{"formula": "HP3-SiS2", "xc": "QSGW with the vertex", "bandgap Eg (QSGW + vertex) [eV]": 4.78, "lowest direct QP bandgap (QSGW incl. vertex correction) [eV]": 4.88}